{"formula": "In2 Ir1 Mg6", "sg": "Immm", "xc": "r²SCAN", "reflectance at a wavelength of 450 nm [%]": 67, "reflectance at a wavelength of 550 nm [%]": 63, "reflectance at a wavelength of 633 nm [%]": 59, "reflectance at a wavelength of 650 nm [%]": 58}
{"formula": "Si1 Sr3 Zn3", "sg": "C2/m", "xc": "r²SCAN", "L*": 73, "CIELAB a* (+ red, − green)": 4, "b* value": 0.00, "chroma (C*ab)": 4}